Simulation summary

crystal, system, functional, remark, result
amorphous form of Ga2O3, "Ga atom (bonded to 5 O; 3.42 Å from the defect) at an O vacancy holding one H (charge +1; as H on metal; the missing O was bonded to 3 Ga; nearest metals Ga at 1.7 Å, Ga at 1.9 Å, Ga at 2.1 Å, Ga at 3.3 Å and Ga at 3.4 Å)", LAK on r²SCAN geometries, such values missed their lab check; a learned potential made the glass, ⁷¹Ga C_Q -13.1 MHz
"In-Ga-Zn oxide (amorphous, 2:2:1 metal atomic ratio)", "Ga atom (bonded to 4 O; 3.58 Å from the defect) at interstitial H (charge +1; as a hydroxyl; nearest metals Ga at 2.4 Å, In at 2.5 Å, Ga at 2.5 Å, Zn at 2.6 Å and Ga at 2.9 Å)", LAK on r²SCAN geometries, such values missed their lab check; a learned potential made the glass, ⁷¹Ga C_Q 17.2 MHz
amorphous InGaZnO4, "Ga atom (neighbours O at 1.89, 1.94, 1.97 and 1.97 Å; H at 1.69 Å; nearest metal In at 3.00 Å; 1.69 Å from the defect) at an O vacancy holding one H (charge +1; as H on metal; the missing O was bonded to 2 In, 1 Ga and 1 Zn; nearest metals Ga at 2.0 Å, In at 2.3 Å, Zn at 2.3 Å, In at 2.4 Å and Zn at 3.3 Å)", HSE06 on r²SCAN geometries, such values missed their lab check; a learned potential made the glass, ⁷¹Ga C_Q -8.3 MHz; electric-field-gradient (EFG) asymmetry η 0.68
"In-Ga-Zn oxide (amorphous, 1:1:2 metal atomic ratio)", "Ga atom (bonded to 4 O; 3.62 Å from the defect) at interstitial H (charge +1; as a hydroxyl; nearest metals Ga at 2.4 Å, Zn at 2.5 Å, Ga at 3.2 Å, In at 3.3 Å and In at 3.6 Å)", LAK on r²SCAN geometries, such values missed their lab check; a learned potential made the glass, ⁷¹Ga C_Q -13.4 MHz
non-crystalline In-Ga oxide of metal composition In:Ga = 1:5, "Ga atom (bonded to 4 O; 3.09 Å from the defect) at an O vacancy (charge 0; the missing O was bonded to 2 In and 2 Ga; nearest metals In at 2.0 Å, In at 2.0 Å, Ga at 2.1 Å, Ga at 2.5 Å and Ga at 3.1 Å)", LAK on r²SCAN geometries, such values missed their lab check; a learned potential made the glass, ⁷¹Ga C_Q -4.6 MHz
non-crystalline In-Ga oxide of metal composition In:Ga = 1:1, "Ga atom (bonded to 4 O; 3.69 Å from the defect) at an O vacancy holding one H (charge +1; as H on metal; the missing O was bonded to 3 In; nearest metals In at 2.0 Å, In at 2.1 Å, In at 2.5 Å, Ga at 3.2 Å and In at 3.5 Å)", r2SCAN meta-GGA, such values missed their lab check; a learned potential made the glass, ⁷¹Ga C_Q 21.0 MHz; electric-field-gradient (EFG) asymmetry η 0.28
"In-Ga-Zn oxide (amorphous, 3:1:2 metal atomic ratio)", "Ga atom (bonded to 4 O; 2.88 Å from the defect) at an O vacancy holding two H (charge 0; as two H on metals; the missing O was bonded to 2 In and 1 Ga; nearest metals Ga at 1.8 Å, In at 2.1 Å, In at 2.4 Å, Ga at 3.4 Å and Zn at 3.5 Å)", r2SCAN meta-GGA, such values missed their lab check; a learned potential made the glass, ⁷¹Ga C_Q 12.8 MHz; electric-field-gradient (EFG) asymmetry η 0.25
"In-Ga-Zn oxide (amorphous, 1:3:6 metal atomic ratio)", "Ga atom (bonded to 5 O; 3.62 Å from the defect) at an O vacancy (charge +2; the missing O was bonded to 1 In and 3 Zn; nearest metals Zn at 2.2 Å, In at 2.4 Å, Zn at 2.8 Å, Ga at 3.0 Å and Zn at 3.0 Å)", r2SCAN meta-GGA, such values missed their lab check; a learned potential made the glass, ⁷¹Ga C_Q -20.1 MHz; electric-field-gradient (EFG) asymmetry η 0.63
"In-Ga-Zn oxide (amorphous, 2:1:1 metal atomic ratio)", "Ga atom (with a share of the trapped electrons; neighbours O at 1.84, 1.96 and 2.04 Å; nearest metal In at 2.66 Å; 1.62 Å from the defect) at an O vacancy holding one H (charge -1; as H on metal; the missing O was bonded to 3 In and 1 Zn; nearest metals Ga at 1.6 Å, In at 1.7 Å, In at 2.4 Å, Zn at 3.0 Å and In at 3.6 Å)", HSE06 on r²SCAN geometries, "such values missed their lab check; a learned potential made the glass; metals trap two of the electrons, and in HSE06 such forms are almost never as stable as charge +1", ⁷¹Ga C_Q -26.5 MHz; electric-field-gradient (EFG) asymmetry η 0.78
"In-Ga-Zn oxide (amorphous, 2:3:1 metal atomic ratio)", "Ga atom (bonded to 5 O at 1.84 to 2.10 Å), quenched, defect-free, sample ID 2", r²SCAN with semicore states, such values missed their lab check; a learned potential made the glass, ⁷¹Ga C_Q -24.4 MHz
amorphous Ga-Zn oxide (Ga:Zn = 1:2), "Ga atom (neighbours O at 1.89, 1.96, 1.98 and 2.08 Å; H at 1.63 Å; nearest metal Ga at 2.96 Å; 1.63 Å from the defect) at an O vacancy holding one H (charge -1; as H on metal; the missing O was bonded to 1 Ga and 3 Zn; nearest metals Zn at 1.5 Å, Zn at 1.6 Å, Zn at 1.8 Å, Zn at 2.0 Å and Zn at 3.3 Å)", HSE06 on r²SCAN geometries, "such values missed their lab check; a learned potential made the glass; metals trap two of the electrons, and in HSE06 such forms are almost never as stable as charge +1", ⁷¹Ga C_Q -26.1 MHz; electric-field-gradient (EFG) asymmetry η 0.62
"In-Ga-Zn oxide (amorphous, 1:3:2 metal atomic ratio)", "Ga atom (bonded to 4 O; 2.85 Å from the defect) at an O vacancy (charge +2; the missing O was bonded to 3 Ga; nearest metals Ga at 2.3 Å, Ga at 2.6 Å, Ga at 2.8 Å, Ga at 2.8 Å and Zn at 2.9 Å)", HSE06 on r²SCAN geometries, such values missed their lab check; a learned potential made the glass, ⁷¹Ga C_Q -18.7 MHz
non-crystalline In-Ga oxide of metal composition In:Ga = 1:2, "Ga atom (bonded to 5 O at 1.85 to 2.03 Å), quenched, defect-free, sample ID 2", HSE06 on r²SCAN geometries, "such values missed their lab check; a learned potential made the glass; the sign means little, as η is near 1", ⁷¹Ga C_Q 9.4 MHz
"In-Ga-Zn oxide (amorphous, 5:1:6 metal atomic ratio)", "Ga atom (bonded to 4 O; 3.78 Å from the defect) at interstitial H (charge +1; as a hydroxyl; nearest metals Zn at 2.6 Å, Ga at 2.7 Å, Zn at 2.8 Å, Zn at 2.8 Å and In at 2.9 Å)", r2SCAN meta-GGA, "such values missed their lab check; a learned potential made the glass; the sign means little, as η is near 1", ⁷¹Ga C_Q 24.2 MHz; electric-field-gradient (EFG) asymmetry η 0.93
"In-Ga-Zn oxide (amorphous, 1:4:1 metal atomic ratio)", "Ga atom (bonded to 4 O; 3.37 Å from the defect) at interstitial H (charge +1; as a hydroxyl; nearest metals Ga at 2.5 Å, In at 2.7 Å, Ga at 2.8 Å, In at 3.1 Å and Ga at 3.2 Å)", HSE06 on r²SCAN geometries, such values missed their lab check; a learned potential made the glass, ⁷¹Ga C_Q 12.3 MHz
amorphous Ga-Zn oxide (Ga:Zn = 2:1), "Ga atom (bonded to 4 O at 1.80 to 1.90 Å), defect-free, quenched sample 2", LAK on r²SCAN geometries, such values missed their lab check; a learned potential made the glass, ⁷¹Ga C_Q -16.1 MHz
non-crystalline Ga-Zn oxide of metal composition Ga:Zn = 5:1, "Ga atom (bonded to 5 O; 2.37 Å from the defect) at interstitial H (charge +1; as a hydroxyl; nearest metals Ga at 2.4 Å, Zn at 2.4 Å, Ga at 2.6 Å, Ga at 3.1 Å and Ga at 3.2 Å)", r2SCAN meta-GGA, such values missed their lab check; a learned potential made the glass, ⁷¹Ga C_Q -10.3 MHz; electric-field-gradient (EFG) asymmetry η 0.17
"In-Ga-Zn oxide (amorphous, 2:1:3 metal atomic ratio)", "Ga atom (bonded to 4 O; 3.63 Å from the defect) at interstitial H (charge -1; as H on metal; nearest metals Zn at 1.6 Å, Zn at 1.9 Å, Zn at 2.8 Å, Zn at 3.0 Å and In at 3.1 Å)", HSE06 on r²SCAN geometries, such values missed their lab check; a learned potential made the glass; the structure isn't a minimum in HSE06; usually not the lowest form at this charge, ⁷¹Ga C_Q 16.7 MHz
amorphous In-Ga-Zn oxide (In:Ga:Zn = 3:1:1), "Ga atom (bonded to 4 O; 3.78 Å from the defect) at interstitial H (charge -1; as a hydroxyl; nearest metals Ga at 2.5 Å, In at 2.7 Å, In at 3.0 Å, In at 3.0 Å and In at 3.3 Å)", LAK on r²SCAN geometries, "such values missed their lab check; a learned potential made the glass; it may ionize in a larger cell; metals trap two of the electrons, and in HSE06 such forms are almost never as stable as charge +1; includes a lasting rearrangement of the glass; the sign means little, as η is near 1", ⁷¹Ga C_Q -23.6 MHz
amorphous In-Ga-Zn oxide (In:Ga:Zn = 1:1:4), "Ga atom (bonded to 4 O at 1.81 to 1.84 Å), defect-free, quenched sample 2", r2SCAN meta-GGA, such values missed their lab check; a learned potential made the glass, ⁷¹Ga C_Q -11.4 MHz; electric-field-gradient (EFG) asymmetry η 0.36
non-crystalline In-Ga oxide of metal composition In:Ga = 2:1, "Ga atom (bonded to 5 O; 2.06 Å from the defect) at an O vacancy holding one H (charge +1; as H on metal; the missing O was bonded to 1 In and 2 Ga; nearest metals Ga at 2.1 Å, Ga at 2.5 Å, In at 3.1 Å, Ga at 3.2 Å and Ga at 3.6 Å)", LAK on r²SCAN geometries, "such values missed their lab check; a learned potential made the glass; the sign means little, as η is near 1", ⁷¹Ga C_Q -9.7 MHz
non-crystalline In-Ga oxide of metal composition In:Ga = 3:1, "Ga atom (bonded to 4 O; 3.54 Å from the defect) at interstitial H (charge -1; as H on metal; nearest metals Ga at 1.5 Å, Ga at 3.0 Å, In at 3.0 Å, Ga at 3.1 Å and Ga at 3.2 Å)", r2SCAN meta-GGA, such values missed their lab check; a learned potential made the glass; usually not the lowest form at this charge, ⁷¹Ga C_Q 15.1 MHz; electric-field-gradient (EFG) asymmetry η 0.13
amorphous In-Ga-Zn oxide (In:Ga:Zn = 3:2:1), "Ga atom (bonded to 5 O; 2.70 Å from the defect) at interstitial H (charge -1; as H on metal; nearest metals In at 1.7 Å, In at 2.0 Å, Ga at 2.6 Å, Ga at 2.7 Å and Ga at 3.5 Å)", LAK on r²SCAN geometries, such values missed their lab check; a learned potential made the glass; usually not the lowest form at this charge, ⁷¹Ga C_Q -25.2 MHz
"In-Ga-Zn oxide (amorphous, 4:1:1 metal atomic ratio)", "Ga atom (neighbours O at 1.89, 1.93, 1.94 and 2.05 Å; H at 1.63 Å; nearest metal Zn at 3.18 Å; 1.63 Å from the defect) at an O vacancy holding one H (charge -1; as H on metal; the missing O was bonded to 2 In and 2 Ga; nearest metals Ga at 1.8 Å, Ga at 2.2 Å, In at 2.3 Å, In at 2.3 Å and Ga at 3.4 Å)", LAK on r²SCAN geometries, "such values missed their lab check; a learned potential made the glass; the structure isn't a minimum in HSE06; it may ionize in a larger cell; metals trap two of the electrons, and in HSE06 such forms are almost never as stable as charge +1", ⁷¹Ga C_Q 8.4 MHz; electric-field-gradient (EFG) asymmetry η 0.61